First-principles data

Crystal, Space group, Functional, Theoretical minimum vertical band gap [eV]
RbKLi2Se2, "P4mm, No. 99", DD-r2SCANH, 4.537